formula & space group & functional & remark & highest phonon wavenumber at q = 0 (without LO–TO splitting) [cm-1] \\
\hline
trigonal Cd$_2$HgF$_6$ & P-3m1 & SevenNet-l3i5 (machine-learned potential) & without LO-TO splitting & 345 \\
hexagonal MoSb & P-6m2 & LDA & without LO-TO splitting & 261 \\